Computed values

## MnPO3 (C2/m)
rev-vdW-DF2 results
mean first-shell distance at the O site: 1.565 Å

## Cr$_{2}$MnO$_{4}$ (C2/m)
PBEsol results
mean first-shell distance at the O site: 2.046 Å

## Cu$_{6}$SeO$_{5}$ (Cm)
PBEsol results
mean first-shell distance at the O site: 2.086 Å